1. one As atom filling a single Co vacancy 4.3 Å beneath the Co/Si-terminated (100) facet of CoSi: BEEF-vdW on rescaled rev-vdW-DF2 geometries (remark: the same calculation in rev-vdW-DF2 missed its lab check on pure metals; the clean slab may be magnetic) As-for-Co substitutional energy with μ(As) = E(AsH3, gas) − (3/2)E(H2, gas) and μ(Co) = E(FM bulk Co) per atom 3.71 eV
2. one Br atom filling a single Al vacancy 4.9 Å beneath the Al/Sc-terminated (111) facet of Al3Sc: RPBE on rescaled rev-vdW-DF2 geometries (remark: the same calculation in rev-vdW-DF2 missed its lab check on pure metals) formation energy of substitutional Br on the Al site relative to HBr(g) − 1/2 H2(g) and Al(s) 2.20 eV